Computed values

hybrid DFT (HSE06) gives Ga<sub>2</sub>FeN<sub>3</sub> (Cmc2<sub>1</sub>, No. 36) a computed band-gap energy of 3.21 eV.